First-principles data

According to r2SCAN+rVV10, one HF molecule on free-standing graphene with a divacancy whose 4 rim atoms are replaced by O (translocation transition state) has a mean outward in-plane relaxation of the nearest atoms around the opening, away from the guest of 0.13 Å, a maximum atomic displacement in the sheet of 0.81 Å, a substrate deformation energy of 1.59 eV and a total spin magnetic moment of 0.00 μB.